Simulation summary

Ba3Ru2O6(O2)3 in C2/m by r²SCAN → formation enthalpy -1.5 eV/atom